When Pd$_{9}$Ga$_{2}$Te [P4/mmm, #123] is calculated with r²SCAN, the Te 5s orbital occupancy per atom is 1.8, the band center ε_5s − E$_{F}$ of occupied Te states is -12.42 eV, the Te 5p orbital occupancy per atom is 3.7 and the band center ε_5p − E$_{F}$ of occupied Te states is -5.55 eV.